DFT results

formula  symmetry  case  method  result
Cd3Zn3SeTe5  P3m1  at 1 GPa  r²SCAN  minimum optical phonon frequency ω_min at the Γ point (imaginary modes negative) 19.32 cm⁻¹
CoAl5  Pmmm, no. 47  -  HSE06  electronic density of states near the Fermi level (within about 0.2 eV) 0.344 states/eV per atom; shear modulus (VRH average) 56.17 GPa; aggregate Young's modulus Y (VRH) 144.6 GPa; Poisson's ratio (Hill) 0.287; longitudinal sound velocity vl (polycrystalline) 7.100 km/s; transverse acoustic velocity vT in polycrystalline form 3.881 km/s